First-principles data

PBE0 predicts that the point defect V(Hf) in monoclinic hafnium dioxide has a metastable transition level ε(-2/-3) measured from the VBM of 2.63 eV.